Rh-Cu-Zn compound Rh₂Cu₂Zn₃ (R3̄m), (0001)-oriented surface, 6.0 Å film | HSE | computed bandgap energy 0.00 eV